Computed values

| Compound | Space group | Theory | ΔH_f [eV/atom] |
|---|---|---|---|
| Sn4PTe2Se | P2/m | r2SCAN+rVV10 | -0.21 |
| trigonal AgBa₃Sb₂O₉ | P3̄m1, trigonal | r²SCAN | -2.08 |
| tetragonal AuPt₅V₄ | P4/mmm, tetragonal | r²SCAN | -0.54 |
| trigonal NiAg₂K₃Cl₈ | P3̄m1, trigonal | r2SCAN+U+rVV10 | -1.29 |
| orthorhombic VUCr₂O₈ | Cmmm, orthorhombic | r2SCAN+U | -2.64 |
| hexagonal IrCo | P6̄m2, hexagonal | r²SCAN | 0.01 |
| MoNi2Zn | P4/mmm | r²SCAN | -0.12 |
| orthorhombic Nb₂Ti₃B₆ | Cmmm, orthorhombic | r²SCAN | -0.94 |
| tetragonal Cu₄MgCa₂Ge₃ | P4̄m2, tetragonal | r²SCAN | -0.35 |
| monoclinic UCuCl₆ | Cm, monoclinic | r2SCAN+rVV10 | -1.68 |
| tetragonal ZnHf₂Sb₃ | P4̄m2, tetragonal | r²SCAN | -0.45 |
| monoclinic Zn₂Ba₂As₃ | C2/m, monoclinic | r2SCAN+rVV10 | -0.96 |
| ReIn2H5 | I4mm | r2SCAN+rVV10 | 0.04 |
| La2RhAu | R-3m | r²SCAN | -0.82 |
| tetragonal AlYLa₂ | P4/mmm, tetragonal | r²SCAN | -0.20 |
| tetragonal ZnRu₂Mn | P4/mmm, tetragonal | r²SCAN | -0.07 |